Computed values

amorphous In-Zn oxide (In:Zn = 5:1), O atom (bonded to 3 In and 1 Zn; 3.55 Å from the defect) at an O vacancy holding two H (charge +2; as one H on metal and a hydroxyl; the missing O was bonded to 3 In; nearest metals In at 2.1 Å, In at 2.1 Å, In at 2.3 Å, In at 3.4 Å and In at 3.6 Å); r²SCAN (remark: such values missed their lab check; a learned potential made the glass; includes a lasting rearrangement of the glass); quadrupole coupling C_Q of ¹⁷O -0.75 MHz; field-gradient asymmetry η 0.81
an O vacancy with added N near the interface of amorphous SiO2 on amorphous InGaZnO4 (model 2), 2.3 Å into the amorphous InGaZnO4 from interface 1; TASK (remark: one site in one model; the glass itself may hold the carrier; includes a wider rearrangement of the stack; an unsure charge correction; the same calculation in HSE06 missed its lab check); transition level above valence band of amorphous InGaZnO4 (+3/+2) 0.42 eV
amorphous phase of In-Ga-Zn-O with 3:1:2 cation stoichiometry, In atom (bonded to 6 O at 2.12 to 2.35 Å), defect-free, quenched sample 3; r²SCAN (remark: such values missed their lab check, which had only other elements; a learned potential made the glass); quadrupole coupling C_Q of ¹¹⁵In -150 MHz; field-gradient asymmetry η 0.45
the gas-phase dissociative ionization e⁻ + TaCl4(NC4H8) → TaCl3(NC4H8)⁺ + Cl + 2 e⁻, ligand: pyrrolidino; ωB97M-V//ωB97X-D3(BJ) (remark: not checked against measurements); thermochemical threshold energy at 0 K 10.17 eV
a-InGaZnO<sub>4</sub> (low density, 5.53 g/cc), O atom (bonded to 2 In and 2 Zn; 3.66 Å from the defect) at interstitial H (charge -1; as a hydroxyl; nearest metals In at 2.6 Å, In at 2.7 Å, In at 2.9 Å, Ga at 3.1 Å and In at 3.3 Å); r²SCAN (remark: such values missed their lab check; a learned potential made the glass; metals trap two of the electrons, and in HSE06 such forms are almost never as stable as charge +1); quadrupole coupling C_Q of ¹⁷O 3.46 MHz; field-gradient asymmetry η 0.17
an adlayer of atomic C on Si-terminated MnP-type RhSi(011) (axes b < a < c), 1.58 nm² cell; rev-vdW-DF2 (remark: not checked against measurements); mean formation energy per adsorbate (0.6 per nm², against CH4(g) and H2(g)) 2.91 eV; mean formation energy per adsorbate (2.5 per nm², against CH4(g) and H2(g)) 2.84 eV
single gas-phase pair of neutral Ne atoms, lowest electronic state found, classical scattering by the repulsive part of the potential, by centre-of-mass energy; scalar-relativistic CCSD(T) (remark: the same calculation in r2SCAN missed its lab check on noble gases' repulsion below 80 eV); momentum-transfer cross section (at 100 eV) 2.05 Å²; momentum-transfer cross section (at 300 eV) 0.956 Å²; momentum-transfer cross section (at 1000 eV) 0.412 Å²; momentum-transfer cross section (at 3000 eV) 0.158 Å²
hydroxylated (001) surface of anatase TiO<sub>2</sub> with 4.7 terminal OH per nm², etch step *Ti + *OH + HCl(g) + H2O(g) → *Ti-Cl + H2O(g) + H2O(g) (HCl turning OH into H2O, with H2O as the proton's relay), 1.28 nm² cell; ωB97M-V//r2SCAN+rVV10 (remark: not checked against measurements); co-adsorption energy of both molecules before reaction (negative if bound) -0.94 eV; reaction energy (from the separated reactants to the separated products) -0.06 eV; reaction energy (from the separated reactants to the adsorbed products, before desorption) -1.45 eV; desorption energy of both gaseous products 1.39 eV
gas-phase reaction Al(N(CH3)2)2(acac) → Al(CH3C(O)CHC(CH2)O)(N(CH3)2) + HN(CH3)2, acac: acetylacetonate; ωB97M(2)//PBE0-D3(BJ) (remark: the same calculation in ωB97M-V missed its lab check on main-group barriers; the saddle lies below the separated products); activation enthalpy at 298 K (one step) 125.7 kJ/mol
gaseous BH(OMe)2, name: dimethoxyborane; r2SCAN-D4//ωB97X-D3(BJ) (remark: not checked against measurements); vertical ionization energy 10.14 eV; adiabatic ionization energy 9.91 eV
CHC(C)O* → CC(C)O* + H* on Mo(321); rev-vdW-DF2 (remark: not checked against measurements); reaction energy (each species adsorbed separately) -0.02 eV
bare Al(111) slab, Ti atom (bonded to 4 Cl, and to 4 Al of the surface) of intact adsorbed TiCl4, coverage 0.91 per nm²; PBEsol ΔSCF on r2SCAN+rVV10 geometries (remark: its lab check passed, but had no case like this; its calibration, in a metal, may not carry over; less sure for a transition metal in a compound); core-level Ti 2p3/2 binding energy (from the Fermi level, calibrated to one measured line) 454.74 eV
single Sb_Si defect 5.6 Å beneath the Si-terminated ZrSi<sub>2</sub>(021) surface, axes c < a < b; r2SCAN+rVV10 on rescaled rev-vdW-DF2 geometries (remark: the same calculation in rev-vdW-DF2 missed its lab check on pure metals); substitution energy (Sb taken from gaseous SbH3 minus 3/2 H2, Si returned to solid Si) -0.08 eV
gaseous MoI5⁻, triplet, anion of: molybdenum pentaiodide; ωB97X-D3(BJ); zero-point energy 0.096 eV; lowest harmonic wavenumber 32 cm-1; highest harmonic wavenumber 279 cm-1
amorphous phase of In-Ga-Zn-O with 1:3:6 cation stoichiometry, O atom (bonded to 1 Ga and 2 Zn; 3.87 Å from the defect) at interstitial H (charge +1; as a hydroxyl; nearest metals Ga at 2.4 Å, Zn at 2.4 Å, Zn at 2.6 Å, Ga at 3.2 Å and Zn at 3.4 Å); HSE06 on r2SCAN geometries (remark: such values missed their lab check; a learned potential made the glass); quadrupole coupling C_Q of ¹⁷O 4.23 MHz
Pca21-phase HfO<sub>2</sub> with Mo on 6.25% and vacancies on 3.12% of the cation sites, the vacancies compensating the dopant charge, stress-free, one quasi-random Hf29Mo2O64 cell; r2SCAN+rVV10; mean Bader charge of Mo 2.85 e; mean Bader charge of Hf 2.73 e; mean Bader charge of O -1.32 e
3C-SiC, Be substituting for Si (Be<sub>Si</sub>), in the growth that favours it most, with chemical potentials relative to the elements of -0.43 eV for Be and -0.59 eV for Si; r2SCAN with HSE06 band edges (remark: not checked against measurements); formation energy with Fermi level at valence band top (charge -1) 4.53 eV; formation energy with Fermi level at valence band top (charge -2) 5.95 eV; formation energy with Fermi level in mid gap 3.41 eV
gaseous AlH(nPr), name: hydrido(propyl)aluminium; ωB97M-V without VV10//ωB97X-D3(BJ); dipole moment 0.91 D
CO_ad → C<sub>ad</sub> + O_ad on the (111) surface of Rh; optB88-vdW//rev-vdW-DF2 (remark: not checked against measurements); reaction energy (each species adsorbed separately) 1.00 eV
the gas-phase dissociation Cu(acac)(C2H4) → Cu(C2H4) + acac, acac: acetylacetonato; PBE0-D3(BJ)//ωB97X-D3(BJ) (remark: not checked against measurements); bond dissociation energy at 0 K 4.65 eV
otherwise H-covered Si(001)-2×1, reaction SiHCl3(g) → SiCl3* + H* (dissociative adsorption) at the two atoms of one dimer (bare Ge and bare Ge), 2.36 nm² cell; HSE06-D3(BJ)//r2SCAN+rVV10 (remark: not checked against measurements); adsorption energy before reaction (negative if bound) -0.54 eV; reaction energy (from the separated reactants to the product) -2.19 eV
the Σ41 (338)[1-10] symmetric tilt grain boundary in bcc W; GGA-PBEsol (remark: not checked against measurements); work of separation 5.64 J/m²
the reaction AlH(CH3)2Cl* → Al(CH3)2Cl* + H* on Al/Ir-terminated IrAl(110); harmonic transition-state theory on rev-vdW-DF2 (remark: this method missed its lab check on barriers; a bond is so stretched that an adsorbate may be little more than its pieces); log10 of the forward rate constant in s⁻¹ (200 °C) 12.4; log10 of the forward rate constant in s⁻¹ (300 °C) 12.6; log10 of the forward rate constant in s⁻¹ (400 °C) 12.7
wurtzite AlN with Zn on 8.33% of the cation sites and O on 8.33% of the anion sites, stress-free, one quasi-random Al44Zn4N44O4 cell; GGA-PBEsol (remark: the same calculation in HSE06 missed its lab check); computed band gap (counting any defect levels) 3.4 eV